interstitial H near the interface of amorphous HfO2 on amorphous Al2O3, 4.6 Å into the amorphous Al2O3 from interface 2, bonded to 1 O at charge +1, bonded to 2 Al at charge -1 by DFT-r2SCAN (remark: one site in one model; a metastable level in HSE06; the same calculation in HSE06 missed its lab check) => Fermi level above the amorphous HfO2 VBM at which charge states +1 and 0 have equal formation energy 4.32 eV, Fermi level above the amorphous HfO2 VBM at which charge states 0 and -1 have equal formation energy 1.58 eV
O interstitial near the amorphous HfO2/amorphous SiO2 interface, 2.2 Å into the amorphous SiO2 from interface 2, bonded to 1 O + 1 Si at charge 0, bonded to 1 Hf + 1 Si at charge -2 by HISS (remark: one site in one model; includes a wider rearrangement of the stack; not converged with the cell's size; the same calculation in HSE06 missed its lab check) => Fermi level above the amorphous HfO2 VBM at which charge states 0 and -2 have equal formation energy 1.93 eV